| Crystal | Symmetry | Method | Result |
|---|---|---|---|
| Zr8Nb | I4/mmm | HSE06 | cell volume per atom 22.5 Å³ per atom |
| Ru₄AgPt₃ | P2/m, monoclinic | PBEsol | formation energy from the elements 0.11 eV per atom |